With r2SCAN ΔSCF, we obtain for a Zn atom (with a share of the trapped electrons; neighbours O at 1.94, 1.95 and 2.20 Å; nearest metal In at 2.61 Å; 4.12 Å from the defect) at interstitial H (charge -1; as a hydroxyl; nearest metals Ga at 2.4 Å, In at 2.5 Å, Ga at 2.7 Å, Zn at 2.7 Å and In at 2.7 Å) in amorphous In-Ga-Zn oxide (In:Ga:Zn = 2:1:1) (remark: not checked against measurements; a learned potential made the glass; metals trap two of the electrons, and in HSE06 such forms are almost never as stable as charge +1; includes a lasting rearrangement of the glass; without the cell's charged background, about 0.2 eV higher per unit of positive charge) a core-electron binding energy shift ΔCEBE of Zn 2p from the Zn mean in the defect-free film of 0.13 eV. With rev-vdW-DF2, we obtain for an ordered monolayer of the alkene C8H3F5 (Ge-H* + R-CH=CH2 → Ge-CH2CH2R*, R = pentafluorophenyl) on H-passivated Ge(100)-2×1 surface with H–Ge–Ge–H dimers (grafting density 3.13 molecules/nm², 2 per simulation cell) (remark: this kind of calculation missed its lab check; such changes were mostly too negative) a ΔΦ (vacuum level shift, no band bending) of 0.59 eV.